First-principles data

We ran r2SCAN meta-GGA on an O atom (bonded to 1 Ga and 3 Zn; 3.62 Å from the defect) at an O vacancy (charge +2; the missing O was bonded to 1 Ga and 3 Zn; nearest metals Zn at 2.3 Å, Zn at 2.5 Å, Zn at 2.6 Å, Ga at 2.8 Å and Zn at 3.2 Å) in amorphous oxide with a metal composition of In:Ga:Zn = 1:3:6 (remark: not checked against measurements; a learned potential made the glass; includes a lasting rearrangement of the glass; without the cell's charged background, about 0.2 eV higher per unit of positive charge; with the core hole its sign may differ) and found that its initial-state O 1s core-level binding energy shift relative to the O average in the defect-free film is 0.14 eV and its O 1s BE shift (initial state only, same atom, defective minus pristine) is 0.31 eV.
When the reaction Si2H6* → 2 SiH3* on Si-terminated CoSi2(111) precovered with 0.7 iPr-dad per nm² (1.49 nm² cell, iPr-dad: 1,4-diisopropyl-1,4-diazabutadiene) is calculated with r²SCAN+rVV10//rev-vdW-DF2 (remark: the same calculation in rev-vdW-DF2 missed its lab check on clean surfaces' barriers), the transition-state energy relative to the adsorbed reactant is 0.77 eV, the ETS − E(separately adsorbed products) is 2.73 eV and the ETS − E(gas-phase reactant) is 0.33 eV.
When Fᵢ migration in hexagonal WC (P6̄m2, hexagonal) (fluorine substitutes for and ejects a lattice carbon atom during migration, bottleneck saddle for 3D percolation, 4 W and 3 C around F, host C pushed off the lattice sites) is calculated with r2SCAN meta-GGA, the shortest F-W interatomic distance is 1.92 Å, the shortest F-C interatomic distance is 1.97 Å, the F–vacancy distance (vacancy on the nearest ideal C site) is 1.22 Å and the jump length λ of the fluorine atom is 2.05 Å.
We ran r2SCAN meta-GGA on an O atom (bonded to 2 Ga and 2 Zn; 3.50 Å from the defect) at an O vacancy (charge +2; the missing O was bonded to 2 Ga and 1 Zn; nearest metals Ga at 2.5 Å, Zn at 2.7 Å, Ga at 2.7 Å, Ga at 2.9 Å and Ga at 3.1 Å) in amorphous oxide with a metal composition of In:Ga:Zn = 1:2:1 (remark: such values missed their lab check; a learned potential made the glass) and found that its ¹⁷O QCC (C_Q) is -2.87 MHz and its η (EFG) is 0.18.